DFT results

Q: What does HSE06 hybrid DFT give for SrMgPd2Si2 (P-3m1, #164) (remark: doubtful: it includes the strain energy of another functional's geometry)?
A: The E_f is -0.7 eV/atom.

Q: What does RPA@PBEsol give for Ru3Ge (Fm-3m, #225) (remark: doubtful: it includes the strain energy of another functional's geometry)?
A: The E_f is 0.2 eV/atom.

Q: What does RPA@r2SCAN give for Cu2SrSe2 (P-3m1, #164) (remark: doubtful: it includes the strain energy of another functional's geometry)?
A: The E_f is -1.0 eV/atom.

Task: estimate the PET-OMat-S (machine-learned potential) result for Lu2GeTe (I-42d, #122).
Answer: E_f -0.6 eV/atom

Task: estimate the PET-OMAD-S (machine-learned potential) result for Y3PSb2 (P-3m1, #164).
Answer: E_f -1.3 eV/atom

Task: estimate the DFT (PBEsol) result for In3Al5P6As2 (R3m, #160).
Answer: E_f -0.4 eV/atom

Q: What does PET-OMat-S (machine-learned potential) give for Hg3Sn2S2Te3 (R3m)?
A: The E_f is -0.1 eV/atom.

Task: estimate the RPA@r2SCAN result for SiSe (F-43m).
Answer: E_f 0.6 eV/atom

Q: What does DFT-LDA give for Ti2Co7 (Fmmm, #69) (remark: doubtful: it includes the strain energy of another functional's geometry)?
A: The E_f is -0.2 eV/atom.

Task: estimate the DFT (PBEsol) result for MnNi6Zn (P-6m2).
Answer: E_f -0.1 eV/atom

Q: What does r2SCAN meta-GGA give for HgZnSeTe (C2, #5) (P1 atomic arrangement with 50% mixed pairs)?
A: The E_f is -0.4 eV/atom.

Q: What does DFT-LDA give for Sn3Si3N8 (Pm, #6) (remark: doubtful: it includes the strain energy of another functional's geometry)?
A: The E_f is -0.6 eV/atom.

Q: What does DFT-LDA give for Ni2AuAl (F-43m)?
A: The E_f is -0.3 eV/atom.

Task: estimate the SCAN+rVV10 result for cubic perovskite KMgCl3.
Answer: E_f -2.3 eV/atom

Q: What does HSE06 hybrid DFT give for AgAlGeS4 (C2, #5)?
A: The E_f is -0.6 eV/atom.

Task: estimate the PET-MAD-S 1.6 (machine-learned potential) result for In3GaSb4 (P4/mmm).
Answer: E_f 0.0 eV/atom